Computed values

Calculations on a-Hf0.58La0.28Si0.08Ba0.06O1.45N0.24 with r2SCAN+rVV10 (remark: a learned potential made the glass) yield a volumetric mass density of 7.727 g/cm^3, a Young's modulus E of 107 GPa, a mean number of nearest neighbours around a cation of 6.19, a mean bond distance of 2.261 Å and a formation energy relative to the pure elements of -3.36 eV per atom.
With r2SCAN with HSE06's shift, we obtain for a-Se30Te30Ge24As16 (remark: a learned potential made the glass; this method failed a lab check: Tauc gap, between like materials) a computed Tauc optical gap of 0.833 eV.
Calculations on a-As44Se36Ga20 with r2SCAN with HSE06's shift (remark: a learned potential made the glass; this method failed a lab check: Tauc gap, between like materials) yield a computed Tauc optical gap of 1.22 eV.
With r2SCAN+rVV10, we obtain for a-SiO2-SrO-Al2O3 (molar ratio 80.4:16.5:3.1) (remark: a learned potential made the glass) a volumetric mass density of 2.733 g/cm^3, a Young's modulus E of 66.4 GPa, a mean number of nearest neighbours around a cation of 4.42, a mean bond distance of 1.866 Å and a formation energy relative to the pure elements of -3.06 eV per atom.
Calculations on a-As30Se70 with r2SCAN with HSE06's shift (remark: a learned potential made the glass) yield an index of refraction at 1550 nm of 2.810.
With r2SCAN with HSE06's shift, we obtain for amorphous Si50P28Ti15B7 oxide (remark: a learned potential made the glass) a computed Tauc optical gap of 4.31 eV and an index of refraction at 633 nm of 1.611.
Calculations on a-HfO2-Ta2O5-TiO2-Nb2O5 (molar ratio 35.8:17.9:31.8:14.6) with r2SCAN (remark: a learned potential made the glass) yield a static dielectric constant of 20.0.
Calculations on amorphous Hf43Si30Al27 oxide with r2SCAN+rVV10 (remark: a learned potential made the glass) yield a volumetric mass density of 5.643 g/cm^3, a Young's modulus E of 113 GPa, a mean number of nearest neighbours around a cation of 5.11, a mean bond distance of 1.921 Å and a formation energy relative to the pure elements of -3.32 eV per atom.
With r2SCAN, we obtain for amorphous Hf55Zr34Ta11 oxide (remark: a learned potential made the glass) a static dielectric constant of 19.6.
With r2SCAN with HSE06's shift, we obtain for a-SiO2-Al2O3-BaO (molar ratio 56.3:14.9:28.7) (remark: a learned potential made the glass) a computed Tauc optical gap of 6.04 eV and an index of refraction at 633 nm of 1.618.
Calculations on a-Al2O3-HfO2-TiO2 (molar ratio 53.8:29.2:16.9) with r2SCAN+rVV10 (remark: a learned potential made the glass) yield a volumetric mass density of 4.747 g/cm^3, a Young's modulus E of 153 GPa, a mean number of nearest neighbours around a cation of 5.05, a mean bond distance of 1.893 Å and a formation energy relative to the pure elements of -3.34 eV per atom.
With r2SCAN, we obtain for a-SiO2-BaO-Al2O3-P2O5 (molar ratio 73.9:17.4:5.4:3.3) (remark: a learned potential made the glass) a static dielectric constant of 5.97.
With r2SCAN+rVV10, we obtain for a-Se50Sb36S14 (remark: a learned potential made the glass) a volumetric mass density of 4.959 g/cm^3, a Young's modulus E of 21.4 GPa, a mean bond distance of 2.603 Å and a formation energy relative to the pure elements of -0.158 eV per atom.
With r2SCAN with HSE06's shift, we obtain for a-HfO2-Al2O3-La2O3-Ta2O5 (molar ratio 64.9:16.2:10.8:8.1) (remark: a learned potential made the glass) a computed Tauc optical gap of 5.20 eV and an index of refraction at 633 nm of 2.003.
Calculations on a-HfO2-Sc2O3-La2O3 (molar ratio 64.9:24.3:10.8) with r2SCAN+rVV10 (remark: a learned potential made the glass) yield a volumetric mass density of 7.153 g/cm^3, a Young's modulus E of 127 GPa, a mean number of nearest neighbours around a cation of 6.26, a mean bond distance of 2.174 Å and a formation energy relative to the pure elements of -3.77 eV per atom.
With r2SCAN+rVV10, we obtain for a-Sb40Se60 (remark: a learned potential made the glass) a volumetric mass density of 5.209 g/cm^3, a Young's modulus E of 18.2 GPa and a formation energy relative to the pure elements of -0.195 eV per atom.
With r2SCAN with HSE06's shift, we obtain for amorphous Ge16Te68Se16 (remark: a learned potential made the glass) an index of refraction at 1550 nm of 4.230.
With r2SCAN with HSE06's shift, we obtain for amorphous B36Mg36Al28 oxide (remark: a learned potential made the glass) a computed Tauc optical gap of 5.83 eV and an index of refraction at 633 nm of 1.607.
With r2SCAN+rVV10, we obtain for amorphous La61Ta33Al6 oxide (remark: a learned potential made the glass) a volumetric mass density of 6.970 g/cm^3, a Young's modulus E of 94.3 GPa, a mean number of nearest neighbours around a cation of 6.70, a mean bond distance of 2.330 Å and a formation energy relative to the pure elements of -3.53 eV per atom.
Calculations on a-SnO2-ZnO-In2O3 (35 mol% ZnO and 9.3 mol% In2O3, balance SnO2) with r2SCAN with HSE06's shift (remark: a learned potential made the glass) yield an index of refraction at 633 nm of 2.069.
With a learned potential, we obtain for a-Se68.8Te16.1Ge15 a volumetric mass density of 4.336 g/cm^3, a total atomic number density of 30.41 atoms/nm³ and a mean coordination number ⟨r⟩ of 2.319.
With r2SCAN+rVV10, we obtain for a-Al0.7La0.3O0.88N0.41 (remark: a learned potential made the glass) a volumetric mass density of 4.353 g/cm^3, a Young's modulus E of 124 GPa, a mean number of nearest neighbours around a cation of 4.88, a mean bond distance of 2.118 Å and a formation energy relative to the pure elements of -2.72 eV per atom.
Calculations on a-Te56S20Sb15Ge9 with r2SCAN with HSE06's shift (remark: a learned potential made the glass; this method failed a lab check: Tauc gap, between like materials) yield a computed Tauc optical gap of 0.851 eV.
Calculations on amorphous Si66C25H9 at 2.205 g/cm³ with r2SCAN+rVV10 (remark: a learned potential made the glass) yield a Young's modulus E of 121 GPa, a mean bond distance of 2.133 Å, a formation energy relative to the pure elements of 0.258 eV per atom and a mean normal stress (positive in compression) of -5.1 GPa.